First-principles data

## amorphous InGaZnO4 (cooled at 3 K/ps), O atom (neighbours Ga at 1.87 Å (which has 4 O), Ga at 1.91 Å (5 O), Zn at 2.15 Å (4 O), Zn at 2.24 Å (3 O); 3.17 Å from the defect) at an O vacancy (charge 0; the missing O was bonded to 1 Ga and 3 Zn; nearest metals Ga at 1.6 Å, Zn at 1.8 Å, Zn at 1.8 Å, Zn at 3.1 Å and Ga at 3.4 Å), 1 eV broadening, energy scale calibrated to ZnO's measured peak
r2SCAN with a full core hole results
remark: not checked against measurements; a learned potential made the glass
oxygen K-edge photoabsorption cross section at peak 1 of 3: 1.43 Mb
O K-edge XANES peak height (absolute cross section, 2nd of 3 peaks): 1.05 Mb
O K-edge absorption cross section at the 3rd of 3 peaks: 0.35 Mb